{"formula": "zinc interfacial diffusion at the coincidence-lattice interface of Cu(111) against N-terminated WC-type TaN(0001)", "case": "matched at 4:3 surface cells, rotated by 30°, TaN strained by -0.6% and -0.6%", "xc": "DFT (PBEsol)", "remark": "the same calculation in r2SCAN missed its lab check; an idealized interface", "migration barrier of the pair of substitutional Zn and a vacancy on Cu sites (along [-101]) [eV]": 0.59, "migration barrier of the pair of substitutional Zn and a vacancy on Cu sites (along [1-21]) [eV]": 0.59}